Calculated properties

Compound, Space group, Theory, Result
Ba₂O₄Pt, "I4₁/acd, No. 142", DFT-r2SCAN, "electrons per atom (filled shells, Ba 5p) 5.9; band centre from the valence band top (filled shells, Ba 5p) -11.54 eV; electrons per atom (filled shells, Pt 5d) 7.7; band centre from the valence band top (filled shells, Pt 5d) -4.07 eV; electrons per atom (filled shells, O 2p) 5.2; band centre from the valence band top (filled shells, O 2p) -2.93 eV"
Lu₂O₁₁Ti₄, "C2/c, No. 15", DFT-r2SCAN, "electrons per atom (filled shells, O 2p) 4.9; band centre from the valence band top (filled shells, O 2p) -2.00 eV"
Cd₂PdSr, "Cmcm, No. 63", DFT-r2SCAN, "electrons per atom (filled shells, Pd 4d) 9.7; band centre from the Fermi level (filled shells, Pd 4d) -2.84 eV; electrons per atom (filled shells, Cd 4d) 10; band centre from the Fermi level (filled shells, Cd 4d) -9.02 eV"
AuCu₁₄Ga, "Amm2, No. 38", DFT-r2SCAN, "electrons per atom (filled shells, Ga 4p) 2.9; band centre from the Fermi level (filled shells, Ga 4p) -4.42 eV"
CaGeInPt₂, "P4/nmm, No. 129", DFT-r2SCAN, "electrons per atom (filled shells, Pt 5d) 9.1; band centre from the Fermi level (filled shells, Pt 5d) -3.61 eV; electrons per atom (filled shells, In 5s) 1.2; band centre from the Fermi level (filled shells, In 5s) -6.07 eV; electrons per atom (filled shells, In 5p) 2.2; band centre from the Fermi level (filled shells, In 5p) -3.55 eV"
CuC₁₀N₂H₆Br₆, "P1̄, No. 2", r²SCAN+rVV10, "electrons per atom (filled shells, H 1s) 0.7; band centre from the valence band top (filled shells, H 1s) -6.72 eV; electrons per atom (filled shells, Br 4p) 5.2; band centre from the valence band top (filled shells, Br 4p) -2.28 eV"
CrO₁₂Pu₃Rb₂, "C2/m, No. 12", r²SCAN+U, "electrons per atom (filled shells, Pu 5f) 4.7; band centre from the valence band top (filled shells, Pu 5f) -2.19 eV; electrons per atom (filled shells, O 2p) 4.5; band centre from the valence band top (filled shells, O 2p) -2.88 eV"
IrTe₂, "P3̄m1, No. 164", r²SCAN+rVV10, "electrons per atom (filled shells, Ir 5d) 8.1; band centre from the Fermi level (filled shells, Ir 5d) -2.70 eV; electrons per atom (filled shells, Te 5s) 1.8; band centre from the Fermi level (filled shells, Te 5s) -11.57 eV; electrons per atom (filled shells, Te 5p) 4.0; band centre from the Fermi level (filled shells, Te 5p) -3.44 eV"
RhSnY, "P6̄2m, No. 189", DFT-r2SCAN, "electrons per atom (filled shells, Sn 5p) 2.8; band centre from the Fermi level (filled shells, Sn 5p) -2.77 eV"
Mg2Pt3Al, Cmmm, DFT-r2SCAN, "electrons per atom (filled shells, Pt 5d) 9.2; band centre from the Fermi level (filled shells, Pt 5d) -3.91 eV; electrons per atom (filled shells, Al 3p) 2.5; band centre from the Fermi level (filled shells, Al 3p) -4.82 eV"
HKMnO₁₀P₃, "P1̄, No. 2", r²SCAN+U, "electrons per atom (filled shells, P 3p) 1.1; band centre from the valence band top (filled shells, P 3p) -6.28 eV; electrons per atom (filled shells, O 2p) 5.0; band centre from the valence band top (filled shells, O 2p) -3.74 eV"
AgBa₂Ge₂Si, "Fmmm, No. 69", DFT-r2SCAN, "electrons per atom (filled shells, Ba 5p) 6.0; band centre from the Fermi level (filled shells, Ba 5p) -13.88 eV; electrons per atom (filled shells, Ag 4d) 9.8; band centre from the Fermi level (filled shells, Ag 4d) -5.35 eV; electrons per atom (filled shells, Ge 4s) 1.5; band centre from the Fermi level (filled shells, Ge 4s) -8.64 eV"